Simulation summary

Task: estimate the DD-r2SCANH with spin-orbit coupling result for orthorhombic HfC<sub>2</sub>N<sub>4</sub> (space group No. 60).
Answer: excess of the least direct gap over the band gap by DD-r2SCANH 0.00 eV

Q: What does r2SCAN meta-GGA give for orthorhombic NaSCN (space group No. 31)?
A: The electronic permittivity is 2.75, the lowest optical vibration at Γ is 57 cm⁻¹, the highest vibration at Γ, with the longitudinal shift is 2111 cm⁻¹ and the mean frequency of the polar vibrations is 170 cm⁻¹.

Q: What does r2SCAN+rVV10 give for cubic TaRbB<sub>6</sub>O<sub>12</sub> (space group No. 198)?
A: The magnetic moment is 0.0 μB/atom.

Q: What does Boltzmann equation in r2SCAN give for hexagonal HfCs<sub>2</sub>Cl<sub>6</sub> (space group No. 186)?
A: The mean width of the phonons, as a share of their frequency, at 300 K by the Boltzmann equation in r2SCAN is 8.2 %.

Q: What does Boltzmann equation in PET-OMAD (on a structure that the potential relaxed and DFT didn't) give for orthorhombic GaScS<sub>3</sub> (space group No. 31) (temperature: 300)?
A: The free path beyond which half of the heat is carried at 300 K by the Boltzmann equation in a learned potential is 33.9 nm.

Task: estimate the GW (G₀W₀@r2SCAN) result for monoclinic NbNaO<sub>2</sub>F<sub>2</sub> (space group No. 14).
Answer: computed band gap 5.8 eV

Q: What does r2SCAN meta-GGA give for hexagonal Co<sub>3</sub>ScB<sub>2</sub> (space group No. 191)?
A: The largest atomic moment is 0.56 μB, the magnetisation is 0.00 T, the size of the spin polarisation at Fermi level is 0.0 % and the lead of parallel spins over the best other order is -11 meV per magnetic atom.

Task: estimate the DFT (PBEsol) result for tetragonal Ir<sub>2</sub>LaSi<sub>2</sub> (space group No. 139).
Answer: density 11.16 g/cm³ and states at Fermi level 0.42 per eV per atom

Q: What does r2SCAN+rVV10 give for alpha-MoHg<sub>2</sub>O<sub>4</sub>?
A: The computed band gap is 1.9 eV.

Task: estimate the r2SCAN, from the Fermi surface result for orthorhombic GaVZr (space group No. 63).
Answer: mean plasma frequency 2.45 eV

Task: estimate the r2SCAN meta-GGA result for tetragonal BePt<sub>2</sub>Mg (space group No. 123).
Answer: volume 13 Å³/atom

Q: What does HSE06 hybrid DFT give for monoclinic Na<sub>2</sub>LiS<sub>3</sub>H<sub>3</sub> (space group No. 8)?
A: The computed band gap is 4.6 eV.